Simulation summary

crystal, symmetry, theory, remark, ΔE relative to the P3̄m1 configuration [meV/atom]
hafnium molybdenum nitride (HfMo₂N₃), #194, DFT (LDA), doubtful: it includes the strain energy of another functional's geometry, -4.281